## clean TiN(100), reaction APTES → C9H22NO3Si* + H* (by C-H scission, with the H going to the surface's N; APTES = (3-aminopropyl)triethoxysilane), A = 1.16 nm² per cell
r²SCAN+rVV10 results
length of the new H-N bond in the product: 1.03 Å